Simulation summary

Within SevenNet-l3i5 (machine-learned potential), Pt$_3$SO$_3$ in R$\bar{3}$c (remark: doubtful: the cell and its end members may not have kept one structure) is found to have an energy of mixing from Pt3O4 and Pt3S4 in the Pm-3n structure of 48.46 meV/atom.